First-principles data

## 5-atom Sn cluster on H-terminated Ru(0001), H in fcc sites at full monolayer coverage, lowest-energy structure found, unreacted with the surface
RPBE results
remark: the same calculation in r2SCAN+rVV10 missed its lab check
binding energy per atom against free atoms (positive if bound): 2.76 eV
energy to split into adsorbed clusters of 3 and 2 atoms: -0.20 eV

## MoI$_4$* → MoI$_3$* + I* on Si-terminated Mo$_3$Si(110) with 8.9 Si/nm² preadsorbed, supercell area of 1.35 nm²
harmonic transition-state theory on optB88-vdW//rev-vdW-DF2 results
remark: the same calculation in rev-vdW-DF2 missed its lab check on clean surfaces' barriers; may be too fast, as any rise to the separated fragments isn't counted
log10 of the forward rate constant in s⁻¹ (200 °C): 11.2
log10 of the forward rate constant in s⁻¹ (300 °C): 11.4
log10 of the forward rate constant in s⁻¹ (400 °C): 11.5
log10 of the reaction probability per collision from the gas (300 °C): 0.0